Computed values

Formula; Space group; Case; Theory; Result
B3As2Sb; I-4m2; +2% biaxial strain in the (001) plane; WC; "strain energy Es 9.375 meV atom⁻¹; mean biaxial stress (tension positive) 5.007 GPa"
LaBi2O4Br; P4/mmm; under uniaxial strain of +1.6% in the [100] direction, other dimensions fixed; r²SCAN+D3(BJ)-ATM; "strain energy Es 2.320 meV atom⁻¹; uniaxial stress (tension positive) 2.511 GPa"
titanium aluminum oxide TiAlO3; R-3; +1% biaxial strain parallel to (0001), zero out-of-plane strain; MACE-MPA-0 (machine-learned potential); "strain energy Es 2.995 meV atom⁻¹; mean biaxial stress (tension positive) 4.835 GPa"
barium magnesium bismuth fluoride BaMgBiF; P4/nmm; (001) in-plane biaxial strain of -1%; DFT (r2SCAN); "strain energy Es 1.182 meV atom⁻¹; mean biaxial stress (tension positive) -0.711 GPa"
double perovskite Sr2AlNbO6; -; (110) in-plane biaxial strain of -0.5%; DFT (LDA); "strain energy Es 0.840 meV atom⁻¹; mean biaxial stress (tension positive) -2.052 GPa"
SrNbNO2; P4mm; shear strain of +4.5% between the [100] and [001] directions; optB88-vdW; "strain energy Es 6.213 meV atom⁻¹; shear stress 3.168 GPa"
Cd3HgS2Se2; R3m; shear strain of +2.25% between the [0001] and [11-20] directions; PET-OMat-S (machine-learned potential); "strain energy Es 0.570 meV atom⁻¹; shear stress 0.299 GPa"
Hf2CN4; P-3m1; +2% [0001] uniaxial strain; DFT (LDA); "strain energy Es 4.040 meV atom⁻¹; uniaxial stress (tension positive) 5.662 GPa"
Cr-Mn-Ni compound CrMn2Ni; P4/mmm; +0.75% [100] uniaxial strain; PET-OMat-S (machine-learned potential); "strain energy Es 0.062 meV atom⁻¹; uniaxial stress (tension positive) 0.209 GPa"
Ti-Sn compound Ti3Sn; Pm-3m; under uniaxial strain of +1% in the [111] direction, other dimensions fixed; PET-MAD-S 1.6 (machine-learned potential); "strain energy Es 0.977 meV atom⁻¹; uniaxial stress (tension positive) 1.800 GPa"
SiC; I212121; (001) in-plane biaxial strain of +0.5%; PET-OMAD-S (machine-learned potential); "strain energy Es 0.520 meV atom⁻¹; mean biaxial stress (tension positive) 1.514 GPa"
N; P63/mmc; under uniaxial strain of +4.5% in the [11-20] direction, other dimensions fixed; BEEF-vdW; "strain energy Es -0.160 meV atom⁻¹; uniaxial stress (tension positive) 0.256 GPa"